the reaction MoHCp(CO)3(g) + 1/12 (CH3)3CNH2(g) → Mo(s) + 5/3 CH2CHCCH(g) + 1/12 CH3CN(g) + 3/2 CO2(g) / ωB97M-V with measured sublimation enthalpies (remark: this method missed its lab check) / reaction enthalpy at 298 K: 2.27 eV
Ti(C6H6) adsorbed on the Si-terminated C54-TiSi2(111) surface precovered with 17.6 Si atoms/nm², in-plane cell area 1.82 nm² / rev-vdW-DF2 (remark: this method missed its lab check on clean surfaces; the surface itself rearranges; the layer rearranges into a lower form than its reference; an adsorbed state may be short-lived; the layer is metastable) / reaction energy of formation from solid titanium, gaseous CH4 and gaseous H2: 4.27 eV
anatase polymorph of TiO2 with 2 Sc and 1 Mo incorporated substitutionally at Ti sites for every 16 formula units, lowest-energy configuration found, relaxed to zero stress, space group P-4m2 / r²SCAN+rVV10 (remark: not checked against measurements) / maximum O displacement from the ideal position: 0.13 Å
decomposition of surface-bound CH3OH to surface-bound CH3O and hydrogen adatom on Ir(111) / rev-vdW-DF2 (remark: not checked against measurements) / reaction energy for separately adsorbed reactants and products: 0.16 eV